Simulation summary

Within DD-PBE0 on HSE06 geometries, the (P(Si) + Zr(Si)) complex in alpha-quartz SiO2 in P3221 (charge state 0, total spin 1/2, approximate point group C1) (remark: this charge is never the stable one) is found to have a total spin population on the O atoms of 0.41 electrons, a total spin population on the P atoms of 0.56 electrons, a total spin population on the Si atoms of 0.02 electrons and a total spin population on the Zr atoms of 0.00 electrons.